First-principles data

r2SCAN+rVV10 gives an isolated Cr adatom on H-covered Ru(0001) (1 ML H, fcc sites) (remark: this method missed its lab check on barriers) a hopping diffusion barrier E_hop along the lowest-barrier direction of 0.290 eV.
DFT (PBEsol) gives a lone Ge ad-atom directly on MgO(100), with no layer in between (remark: the same calculation in r2SCAN+rVV10 missed its lab check on barriers; assumes that the spin changes freely along the path) a hopping diffusion barrier E_hop along the lowest-barrier direction of 0.578 eV.
RPBE gives an adsorbed Co monomer on compressively strained Pt(111) (3%, biaxial) (remark: not checked against measurements) a hopping diffusion barrier E_hop along the lowest-barrier direction of 0.163 eV.
r2SCAN+rVV10 gives an individual P atom on the (100) surface of Ni (remark: this method missed its lab check on barriers) a hopping diffusion barrier E_hop along the lowest-barrier direction of 1.304 eV.
r2SCAN+rVV10 gives an individual B atom on the (211) surface of W (remark: this method missed its lab check on barriers; the program warned about an electronic state; the slab's magnetism may be an artefact) a hopping diffusion barrier E_hop along the lowest-barrier direction of 1.003 eV.
DFT (PBEsol) predicts that a single Mn atom adsorbed on the Cu(100) surface at a biaxial tensile strain of 3% (remark: not checked against measurements) has a hopping diffusion barrier E_hop along the lowest-barrier direction of 0.567 eV and an exchange diffusion barrier with a surface atom of 0.574 eV.
RPBE predicts that an adsorbed Pt monomer on compressively strained Ta(110) (3%, biaxial) (remark: not checked against measurements) has a hopping diffusion barrier E_hop along the lowest-barrier direction of 0.605 eV.
DFT (PBEsol) gives an individual Si atom on the (100) surface of Al (remark: the same calculation in r2SCAN+rVV10 missed its lab check on barriers) a hopping diffusion barrier E_hop along the lowest-barrier direction of 0.917 eV.
DFT (PBEsol) gives an isolated V adatom on the clean p(2×2) buckled-dimer Si(100) surface (remark: the same calculation in r2SCAN+rVV10 missed its lab check on barriers; the adatom is metastable, as it's lower once it enters or rearranges the surface; it lies within the top layers, so is no ordinary adatom; assumes that the spin changes freely along the path; functionals disagree on its spin) a hopping diffusion barrier E_hop along the lowest-barrier direction of 1.753 eV.
DFT (PBEsol) gives a single Al adatom on Mo(110) under 3% of biaxial tension (remark: not checked against measurements) a hopping diffusion barrier E_hop along the lowest-barrier direction of 0.468 eV.
r2SCAN+rVV10 predicts that the P adatom on single-layer 1T-ZrS2 (remark: this method missed its lab check on barriers) has a hopping diffusion barrier E_hop along the lowest-barrier direction of 0.360 eV.
DFT (PBEsol) gives a single H adatom on Rh(110) (remark: the same calculation in r2SCAN+rVV10 missed its lab check on barriers) a hopping diffusion barrier E_hop along the lowest-barrier direction of 0.130 eV.